At the DFT-r2SCAN level, α-BeO shows a theoretical least direct gap of 8.53 eV. Measurements on it find a band gap of 10.59 eV (ground-state structure, not zinc-blende; at Γ).
According to DFT-HSE06, Ba3Ga4O9 (space group P-1) has a theoretical least direct gap of 4.76 eV.